First-principles data

GW (G0W0@HSE06) gives HfSr4Ge3O12 in P-1, no. 2 (on the lattice of Ca4HfGe3O12) a calculated E_gap of 5.8 eV. DFT-LDA predicts that Au2MoMg in P4/mmm, no. 123 (on the lattice of MgMoIr2) has a calculated E_gap of 0.0 eV. HSE06 hybrid DFT predicts that LiNbO2 in P63/mmc has a calculated E_gap of 2.4 eV. DFT-LDA gives BeS in P42/mnm (+1.5% biaxial strain in the (001) plane) a calculated E_gap of 3.2 eV. Experiment gives unstrained BeS (F-43m) a band gap of 5.5 eV. HSE06 hybrid DFT predicts that Fr2Rb6Te3Se in Fmm2 has a calculated E_gap of 2.3 eV. DD-r2SCANH predicts that CsSnH in Ama2 has a calculated E_gap of 1.4 eV. HSE06 hybrid DFT gives Sn2O3 in R-3 (-1.2% biaxial strain in the (0001) plane) a calculated E_gap of 3.1 eV. DFT (PBEsol) predicts that Ga4CdP4S in R3m, no. 160 has a calculated E_gap of 1.4 eV.